formula	theory	remark	result
Cmcm YGe(010) on Pnma LaYO3(100)	r²SCAN+rVV10	this method failed a lab check: work of separation	work of separation 1.39 J/m²
GaP(110) [F-43m]/BN(110) [F-43m] interface	r²SCAN+rVV10	-	work of separation 0.36 J/m²; shortest distance across 1.83 Å; interface dipole -0.59 eV
Mo2N(001) [I41/amd]/XeF3(11-1) [P21/c] interface	r²SCAN+rVV10	this method failed a lab check: work of separation	work of separation 4.35 J/m²
Pnma PrScO3(101) on Fm-3m RbH(100)	r²SCAN+rVV10	-	work of separation 1.30 J/m²; shortest distance across 2.10 Å; interface dipole 1.00 eV
SrSe(100) [Fm-3m]/PdS(001) [P42/m] interface	r²SCAN+rVV10	-	work of separation 0.73 J/m²; shortest distance across 2.40 Å; interface dipole -1.30 eV
Ti3AlN(110) [Pm-3m]/Mo3Si(110) [Pm-3n] interface	r²SCAN+rVV10	-	work of separation 5.65 J/m²; shortest distance across 2.53 Å; contact potential -0.38 eV
Cr(110)/polar orthorhombic hafnia-structured HfO2(210) interface	r²SCAN+rVV10	this method failed a lab check: a work of adhesion's change between two substrates	work of separation 1.82 J/m²; work of adhesion (at most twice the metal's surface energy) 1.82 J/m²; contact angle 115 degrees
Ta2C(0001) [P-3m1]/MgAg(111) [Pm-3m] interface	r²SCAN+rVV10	-	work of separation 2.99 J/m²; shortest distance across 2.67 Å; contact potential 1.14 eV
Na(110) [Im-3m]/YCrO3(100) [Pnma] interface	r²SCAN+rVV10	this method failed a lab check: work of separation	work of separation 1.09 J/m²
PrCd(100) [Pm-3m]/Si3N4(10-10) [P63/m] interface	r²SCAN+rVV10	this method failed a lab check: work of separation	work of separation 3.01 J/m²
Fddd Sc2Te3(001) on F-43m BAs(110)	r²SCAN+rVV10	-	work of separation 0.35 J/m²; shortest distance across 2.31 Å; interface dipole -0.16 eV
CuCl(110) [F-43m]/Ga2AsP(112) [P-4m2] [zincblende (110)] interface, coincidence cell 2	r²SCAN+rVV10	-	work of separation 1.01 J/m²; shortest distance across 2.17 Å; interface dipole -0.03 eV